{"formula": "amorphous Al2O3 surface with F at an areal density of 7.2 atoms/nm²", "case": "surface Al atom (bonded to F and 3 O; 1.6 Å below the adsorbate-free surface's top heavy atom) beside intact adsorbed EtSH, coverage 0.90 × 10¹⁴ cm⁻²", "xc": "HSE06 ΔSCF on r2SCAN+rVV10 geometries", "remark": "its lab check passed, but had no case like this; one small patch, and a learned potential made the glass; the surface is metastable, as it has a lower form; a bond of the surface opens", "core-level Al 2p3/2 binding-energy shift (relative to the substrate's own line) [eV]": -0.09}